First-principles data

| formula | symmetry | functional | remark | formation energy [eV per atom] |
|---|---|---|---|---|
| AlGa2N2As | Imm2 | PBEsol | - | -0.41 |
| Sb2AlNAs2 | P-3m1 | OFR2 | - | 0.23 |
| AgMg2O6I | R3 | r2SCAN | doubtful: two programs disagree under PBEsol | -1.45 |
| Mn2V | Fd-3m | WC | doubtful: it includes the strain energy of another functional's geometry | -0.12 |
| TiCoF6 | Fm-3m | PBEsol | - | -2.76 |
| La5AuS8 | I-4 | SevenNet-l3i5 (machine-learned potential) | - | -1.90 |
| In6Rh2Pt | P-3m1 | SevenNet-0 (machine-learned potential) | - | -0.29 |
| NiCo | Pnma | PET-OMat-S (machine-learned potential) | - | -0.01 |
| MnCuRb2Cl6 | P-3m1 | r2SCAN | - | -1.61 |
| TlHgRbCl6 | P312 | r2SCAN | - | -1.15 |
| BaMn2Si2 | I4/mmm | HSE06 | doubtful: it relaxed to a cell whose proportions differ from the given one's by over 8% | -0.38 |
| Sc4SiSe3 | Cmmm | PBEsol | - | -1.50 |
| SrB2PbO6 | R-3 | MACE-MPA-0 (machine-learned potential) | - | -2.32 |
| Co4V3TaGe4 | P-1 | PBEsol | - | -0.41 |
| Cu4MgCaSr2P4 | C2/m | PET-OMat-S (machine-learned potential) | - | -0.73 |
| MgB2O4 (magnesium metaborate) | I4/m | MACE-MPA-0 (machine-learned potential) | - | -2.53 |
| Hf4N5 | C2/m | PBEsol | - | -1.79 |
| CuFeP2 | P21/m | PBEsol | - | -0.36 |
| In3Al2P3Sb2 | Imm2 | r2SCAN | - | -0.34 |
| Al2PtZn2IrMn2 | P-4m2 | LDA | doubtful: it includes the strain energy of another functional's geometry | -0.32 |
| Pd3Nb4 | P6/mmm | LDA | - | -0.22 |
| Sc4AsTe3 | Cmmm | r2SCAN | - | -1.41 |
| MgHgGe2P4 | I-4 | r2SCAN | - | -0.20 |
| Sn2NbSe3S3 | R3 | rev-vdW-DF2 | - | -0.59 |